DFT results

crystal	case	functional	remark	adsorption energy with surface reaction, referenced to the gas-phase molecule (exothermic negative) [eV]
SiH₂I₂ adsorbed on the clean In₀.₅Ga₀.₅As(110) surface	coverage 0.69 per nm², reacted: split into SiH2I (on As) and I (on In), 1 I-Si bond opened	RPBE-D3//r2SCAN+rVV10	the same calculation in r2SCAN+rVV10 missed its lab check; the alloy is an ordered stand-in; other products may be lower	-1.64
CF₂ on the monoclinic ZrO₂(1̄11) facet, hydroxylated with 2.3 terminal and 2.3 bridging OH per nm² and carrying 2.3 H₂O per nm²	coverage 0.75 per nm², reacted: CHF2 (with H from the surface, on O and Zr)	rev-vdW-DF2//r2SCAN+rVV10	not checked against measurements; other products may be lower	-3.16
O₃ on α-cristobalite SiO₂(101) with 4.9 OCH₃/nm²	coverage 0.61 per nm², reacted: split into CH2O (with CH2 from the surface, unbound) and O2 (unbound), 1 O-O bond opened	ωB97M-V//r2SCAN+rVV10	not checked against measurements; other products may be lower	-3.85
GaMe3 adsorbed on fluorinated α-Al2O3(0001), with 5.1 terminal F and 5.1 bridging F per nm²	coverage 0.73 per nm², reacted: split into GaC2H6 (on F) and CH3 (on Al), 1 Ga-C bond opened	rev-vdW-DF2//r2SCAN+rVV10	not checked against measurements; other products may be lower	-1.64
SiMe3Cl adsorbed on GaAs(110), with one OH on each top Ga and one H on each top As	coverage 0.74 per nm², reacted: split into SiC3H9 (on O) and Cl (on Ga), 1 Si-Cl bond opened	RPBE-D3//r2SCAN+rVV10	not checked against measurements; the surface is metastable, as it has a lower form; other products may be lower	-1.30
SiHCl₃ on GaN(0001) with 75% of top Ga sites capped by OH and 25% by H₂O	coverage 0.95 per nm², reacted: split into SiOH2Cl2 (with OH from the surface, unbound) and Cl (on Ga), 1 Si-Cl bond opened	rev-vdW-DF2//r2SCAN+rVV10	not checked against measurements; the slab has an unscreened polarization field; the surface is metastable, as it has a lower form; other products may be lower	-1.37
EtOH adsorbed on bare anatase TiO2(001)	coverage 0.78 per nm², reacted: split into C2H5O (on Ti) and H (on O), 1 O-H bond opened	r2SCAN+rVV10	the real surface's reconstruction is left out; the surface is metastable, as it has a lower form; other products may be lower	-2.40
HBr adsorbed on bare Si(111), with adatoms and rest atoms (2×2)	coverage 0.65 per nm², reacted: split into Br (on Si) and H (on Si), 1 Br-H bond opened	r2SCAN+rVV10	this method missed its lab check; other products may be lower	-2.72
hexafluoroacetylacetone (enol) adsorbed on hydroxylated monoclinic HfO2(001), with 7.6 bridging OH per nm²	coverage 0.95 per nm², reacted: split into C5HO2F6 (on Hf) and H (on O), 1 O-H bond opened	HSE06-D3//r2SCAN+rVV10	not checked against measurements; other products may be lower	-1.59
InMe3 adsorbed on fluorinated wurtzite ZnO(0001), with 5.6 bridging F per nm²	coverage 0.92 per nm², reacted: split into InC2H6 (on F) and CH3 (on Zn), 1 In-C bond opened	ωB97M-V//r2SCAN+rVV10	not checked against measurements; the slab has an unscreened polarization field; other products may be lower	-1.98
MoF₆ on the pristine bixbyite Y₂O₃ (111) surface	coverage 0.52 per nm², reacted: split into MoF5 (on O and Y) and F (on Y), 1 Mo-F bond opened	ωB97M-V//r2SCAN+rVV10	not checked against measurements; other products may be lower	-3.88
trimethylgallium (TMGa) on clean Ni(100)	coverage 1.04 per nm², reacted: split into GaCH3 (on Ni) and 2 × CH3 (on Ni), 2 Ga-C bonds opened	r2SCAN+rVV10	this method missed its lab check; other products may be lower	-2.88
SiHMe3 adsorbed on bare rutile SnO2(110)	coverage 0.78 per nm², reacted: split into SiC2H6 (on O) and CH4 (unbound), 1 Si-H and 1 Si-C bonds opened and 1 C-H bond formed	r2SCAN+rVV10	not checked against measurements; electrons probably enter the slab's conduction band, so it's sensitive to the cell and method; depends on the slab's thickness; other products may be lower	-3.47
Hf(NMe2)4 adsorbed on AlN(10-10), with one OH on each top Al and one H on each top N	coverage 1.08 per nm², reacted: split into HfC6H18N3 (on O) and C2H7N (with H from the surface, unbound), 1 Hf-N bond opened	ωB97M-V//r2SCAN+rVV10	not checked against measurements; the surface is metastable, as it has a lower form; other products may be lower	-2.75
MoO₂Cl₂ on the clean TiO₂-terminated tetragonal SrTiO₃(001) surface	coverage 0.83 per nm², reacted: split into MoO2 (on O and Ti) and 2 × Cl (on Ti), 2 Mo-Cl bonds opened	HSE06-D3//r2SCAN+rVV10	not checked against measurements; the real surface's reconstruction is left out; other products may be lower	-3.73
BF₃ adsorbed at the bare (0001) face of β-Si₃N₄	coverage 0.67 per nm², reacted: split into BF2 (on N and Si) and F (on Si), 1 B-F bond opened	r2SCAN+rVV10	not checked against measurements; the surface is metastable, as it has a lower form; other products may be lower	-4.35
HfCp(NMe2)3 adsorbed on bare RuO2(110)	coverage 0.85 per nm², reacted: split into HfC6H18N3 (on O and Ru) and C5H5 (on Ru), 5 Hf-C bonds opened	vdW-DF2	the same calculation in r2SCAN+rVV10 missed its lab check; other products may be lower	-4.18
W(CO)₆ on clean Pd(111)	coverage 0.95 per nm², reacted: split into WC5O5 (on Pd) and CO (on Pd), 1 W-C bond opened	rev-vdW-DF2	the same calculation in r2SCAN+rVV10 missed its lab check; other products may be lower	-3.55
HBr on the clean W-terminated WC(0001) surface	coverage 1.14 per nm², reacted: split into Br (on W) and H (on W), 1 Br-H bond opened	vdW-DF2	the same calculation in r2SCAN+rVV10 missed its lab check; other products may be lower	-2.87
O3 adsorbed on bare Nb(110)	coverage 0.81 per nm², reacted: split into 3 × O (on Nb), 2 O-O bonds opened	rev-vdW-DF2	the same calculation in r2SCAN+rVV10 missed its lab check	-16.02
NF₃ on clean Al(111)	coverage 0.91 per nm², reacted: split into N (on Al) and 3 × F (on Al), 3 F-N bonds opened	r2SCAN+rVV10	this method missed its lab check; other products may be lower	-12.93
N adsorbed on Ge(111):H, one H per top Ge atom	coverage 0.80 per nm², reacted: NH (with H from the surface, on Ge)	ωB97M-V//r2SCAN+rVV10	not checked against measurements; other products may be lower	-3.37
W(CO)₆ on clean Pt(111)	coverage 0.94 per nm², reacted: split into WC5O5 (on Pt) and CO (on Pt), 1 W-C bond opened	r2SCAN+rVV10	this method missed its lab check; other products may be lower	-4.03
Si₂Cl₆ on clean Cu(100)	coverage 0.99 per nm², reacted: split into Si2Cl5 (on Cu) and Cl (on Cu), 1 Si-Cl bond opened	r2SCAN+rVV10	this method missed its lab check; other products may be lower	-2.46